Simulation summary

Compound  Space group  Case  Functional  Remark  Result
Si-Si bond cleavage in SiH2(SiH3)-SiH3 (a cluster model of silicon) by OH⁻ in aqueous solution  -  without additional explicit water molecules, etchant 1 mol L⁻¹, associative route  ωB97M-V/C-PCM//B3LYP-D4  this method missed its lab check; with so few waters the separated reactants lie too high, so the etchant seems too reactive  Gibbs free energy of association of the separated reactants into the reactant complex at 25 °C 18.3 kJ mol⁻¹; Gibbs free energy of the first transition state (Si-O bond formation) relative to the separated reactants at 25 °C 22.6 kJ mol⁻¹; ΔG of the first intermediate (adduct) vs. separated reactants at 25 °C -52.4 kJ mol⁻¹; second-intermediate free energy referenced to the free reactants (bond broken, entering group bonded to the centre, 25 °C) -59.3 kJ mol⁻¹; free energy of the H-transfer transition state TS3 relative to the isolated reactants at 25 °C -43.9 kJ mol⁻¹; ΔG of the product complex vs. separated reactants (25 °C) -110.4 kJ mol⁻¹
amorphous indium-gallium oxide (1:1 In:Ga)  -  In atom (neighbours O at 2.11, 2.11, 2.13, 2.17, 2.27 and 2.37 Å; nearest metal In at 3.16 Å; 4.71 Å from the defect) at an O vacancy holding one H (charge 0; as H on metal; the missing O was bonded to 2 In and 1 Ga; nearest metals Ga at 2.0 Å, In at 2.0 Å, In at 2.1 Å, In at 3.7 Å and Ga at 3.7 Å)  LAK on r2SCAN geometries  not checked against measurements; a learned potential made the glass; it may ionize in a larger cell; the isotropic part lacks core polarization; this form is never the stable one in HSE06  isotropic hyperfine interaction with the indium-115 nucleus 136 MHz; ¹¹⁵In A-tensor principal value (smallest by absolute value) 134 MHz; intermediate-magnitude principal value of the ¹¹⁵In hyperfine tensor 134 MHz; largest-magnitude principal value of the ¹¹⁵In hyperfine tensor 141 MHz
CaF2  Fm-3m, #225  calcium-vacancy-assisted migration of calcium-site scandium, path: the lowest for long-range travel, charge -1  r2SCAN  a rival form or path lies close; not checked against measurements  migration energy E_m at ΔV/V_0 = -1.5% (hydrostatic) 2.431 eV; migration energy E_m at ΔV/V_0 = +1.5% (hydrostatic) 2.092 eV; E_m at -2% biaxial (001) in-plane strain, most favourable orientation 2.469 eV; E_m at +2% biaxial (001) in-plane strain, most favourable orientation 1.904 eV; migration energy at -1% strain under uniaxial stress along [110], most favorable orientation 2.241 eV; migration energy at +1% strain under uniaxial stress along [110], most favorable orientation 2.190 eV
a bilayer of PtSSe (Se-Pt-S from the bottom) on PtSSe (S-Pt-Se from the bottom) in AbC AcB stacking  -  sites lettered from the bottom, anions in capitals  optB86b-vdW  not checked against measurements  valence band maximum with respect to the top-surface vacuum level -6.103 eV; conduction band minimum relative to the top vacuum level -5.152 eV
reaction Ru(Me-amd)2(CO)2* → Ru(Me-amd)2(CO)* + CO* on Ru/Si-terminated CsCl-type RuSi(110)  -  Me-amd: N,N'-dimethylacetamidinate  harmonic transition-state theory on RPBE//rev-vdW-DF2  the barrier may be too low, as DFT didn't follow the whole path  log₁₀(k_−1/s⁻¹), reverse step, per site with θ = 1 for each reacting adsorbate, T = 300 °C -2.2; log10 γ at 300 °C, γ = reaction probability per gas-surface collision -21.4
Nb2N  P-31m, #162  rhodium-for-niobium substitution, chemical-potential range limited by precipitation of the pure elements or by vacancies forming spontaneously, without other compounds as competing phases  optB86b-vdW on r2SCAN geometries  not checked against measurements  heat of solution of bulk rhodium at the Nb-rich limit 2.13 eV; heat of solution of bulk rhodium at the N-rich limit 0.55 eV
AlSb  F-43m, #216  Cu_i at the Al-terminated core of the 30° Shockley partial, Burgers vector 1/6⟨112⟩, line along ⟨110⟩, glide plane (111), core structure: glide set, with its core atoms paired along the line, one defect per 17.5 Å of line  r2SCAN  this method missed its lab check in Si; includes the potential of a charged line, which depends on the cell  defect–dislocation interaction energy, attraction counted as positive, Fermi energy 0.14 eV above the valence band edge 0.48 eV; defect–dislocation interaction energy, attraction counted as positive, Fermi energy 1 eV above the valence band edge 0.48 eV
reaction Ta((CH3)3CN)(N(CH3)2)3(g) + 2 SiH2Cl2(g) → TaSi2(s) + CH3C(CH2)CH3(g) + 2 CH3NCH2(g) + 2 HCN(g) + 7/2 H2(g) + 4 HCl(g)  -  -  r2SCAN+rVV10//rev-vdW-DF2  this method missed its lab check, putting depositions too far uphill  ΔE_rxn (electronic) 10.50 eV; ΔG_rxn (200 °C, each gas at 1 bar) 3.07 eV; ΔG_rxn (300 °C, each gas at 1 bar) 1.77 eV; ΔG_rxn (400 °C, each gas at 1 bar) 0.45 eV
H atom on Rh(111) precovered with 2.5 N,N′-dimethylacetamidinate (Me-amd) groups per nm²  -  1.57 nm² cell, Me-amd: N,N'-dimethylacetamidinate  rev-vdW-DF2  this method missed its lab check on clean surfaces  formation energy with H2(g) as the reference state -0.51 eV
monoclinic ZrO2  -  antimony-for-zirconium substitution, M_tot = 1 μ_B at q = 0, M_tot = 0 μ_B at q = -1  HISS  one charge is never the lowest (negative U)  configuration-coordinate difference ΔQ between the q = 0 and q = -1 equilibrium geometries 2.41 amu^½ Å; maximum atomic displacement between charge states 0 and -1 0.21 angstrom
amorphous indium-gallium oxide (2:1 In:Ga)  -  O atom (bonded to 2 In and 1 Ga; 2.99 Å from the defect) at interstitial H (charge -1; as a hydroxyl; nearest metals Ga at 2.6 Å, In at 2.7 Å, In at 2.7 Å, In at 2.8 Å and Ga at 3.0 Å)  r2SCAN  such values missed their lab check; a learned potential made the glass; it may ionize in a larger cell; metals trap two of the electrons, and in HSE06 such forms are almost never as stable as charge +1  ¹⁷O C_Q 3.20 MHz; asymmetry parameter of the nuclear quadrupole interaction 0.43
interstitial C near the interface of Al2O3 on 4H-SiC(0001)  -  1.7 Å into the 4H-SiC from interface 2, the C face, (000-1), of 4H-SiC against Al2O3, bonded to 2 C at charge +2, bonded to 2 C + 1 Si at charge -2  TASK  one site in one model; includes a wider rearrangement of the stack; the defect moves or rebonds away from this site; not converged with the cell's size; the same calculation in HSE06 missed its lab check  defect effective U parameter centered on charge state +1 0.05 eV; defect effective U parameter centered on charge state 0 0.30 eV; defect effective U parameter centered on charge state -1 0.90 eV
amorphous oxide with a metal composition of In:Ga:Zn = 1:1:4  -  Zn atom (bonded to 4 O at 1.93 to 2.13 Å), pristine structure from quench run 6  HSE06 on r2SCAN geometries  such values missed their lab check; a learned potential made the glass  ⁶⁷Zn quadrupolar coupling constant C_Q 29.3 MHz
cristobalite-like GeSe2  I-42d, #122  barium-for-germanium substitution  G0W0 from r2SCAN + r2SCAN+rVV10 relaxation energies  a charge may not be stable; not converged with the cell's size; not checked against measurements  charge-state transition level (+1/0) referenced to the VBM 0.79 eV
4H-SiC  -  pair made of an aluminum-for-silicon substitution and a vanadium-for-silicon substitution, global-minimum configuration found for each charge state  r2SCAN  the pair may not be bound; not checked against measurements  charge-state transition level (-1/-2) referenced to the VBM 2.34 eV; shift per unit pressure of the (-1/-2) defect level measured from the valence band edge, E_T − E_V 15 meV/GPa; pressure dependence of the (-1/-2) level depth below E_C, d(E_C − E_T)/dP -13 meV/GPa
amorphous In-Ga-Zn oxide (In:Ga:Zn = 4:2:3)  -  H atom (neighbours In at 1.80 Å (which has 4 O), Zn at 1.85 Å (3 O); nearest O at 2.80 and 2.81 Å) at an O vacancy holding one H (charge 0; as H on metal; the missing O was bonded to 2 In and 1 Zn; nearest metals Zn at 1.8 Å, In at 1.8 Å, In at 3.3 Å, Ga at 3.5 Å and In at 3.5 Å)  HSE06 on r2SCAN geometries  not checked against measurements; a learned potential made the glass; it may ionize in a larger cell; this form is never the stable one in HSE06  ¹H a_iso 16.8 MHz; principal ¹H hyperfine coupling constant of least magnitude 15.9 MHz; intermediate-magnitude principal value of the ¹H hyperfine tensor 16.3 MHz; ¹H hyperfine interaction along the principal axis of strongest coupling 18.3 MHz